formula, functional, specific resistance [fΩ m²]
S-doped Mo Σ11(113) GB (interstitial site 1), "LDA (CP2K, on a learned potential's structure)", 1.117
Ir Σ5(210) grain boundary with C at interstitial site 1, "r2SCAN (CP2K, on a learned potential's structure, mesh ang: 28, transmission mesh ang: 130)", 0.688